DFT results

| Crystal | System | Method | Remark | Result |
|---|---|---|---|---|
| a-Nb2O5 | reaction Nb-O + H2S → Nb-SH + H-O of one molecule with one Nb-O bond, breaking one 2.01 Å bond, chosen for its low saddle-point energy, between an attacked Nb with 5 O ligands and a leaving O linking 2 Nb at an angle of 151° | r²SCAN+rVV10 | a learned potential made the glass; other bonds change too; the attacked bond doesn't fully break | ZPE correction to the TS energy (relative to the gas-phase molecule and the empty glass) 0.03 eV; zero-point energy correction to the reaction energy (relative to the free gas and the empty glass) 0.17 eV |
| a-GeSe | reaction Ge-Se + HF → Ge-F + H-Se of one molecule with one Ge-Se bond, for a representative 2.4 Å Ge–Se bond, attacked Ge coordinated by 2 Se and 2 Ge, leaving Se by 2 Ge, Ge–Se–Ge angle 96° | r²SCAN+rVV10 | a learned potential made the glass; the attacked bond doesn't fully break | ZPE correction to the TS energy (relative to the gas-phase molecule and the empty glass) -0.07 eV; zero-point energy correction to the reaction energy (relative to the free gas and the empty glass) -0.03 eV |
| low-k organosilicate glass (SiCOH) with a 1:1 CH3:Si ratio (Si22C22O33H66 supercell) | reaction Si-O + H2S → Si-SH + H-O of one molecule with one Si-O bond, one typical bond, r = 1.61 Å, θ(Si–O–Si) = 149°, nearest neighbors of attacked Si: 3 O and 1 C, of leaving O: 2 Si | r²SCAN+rVV10 | the glass is a bond-switching model; rough, as the saddle's unstable mode wasn't resolved; a higher saddle may lie on the way | ZPE correction to the TS energy (relative to the gas-phase molecule and the empty glass) 0.12 eV |
| non-crystalline SiO2 with 1 mol of OH per 6 mol of Si (simulation cell Si36O75H6) | reaction Si-OH + H2S → Si-SH + H2O of one molecule with one Si-OH bond, one representative site: d(Si–O) = 1.62 Å, ∠Si–O–H = 114°, attacked Si neighbors 4 O, leaving O neighbors 1 H + 1 Si | r²SCAN+rVV10 | the glass is a bond-switching model; the highest of 2 saddles | ZPE correction to the TS energy (relative to the gas-phase molecule and the empty glass) 0.15 eV |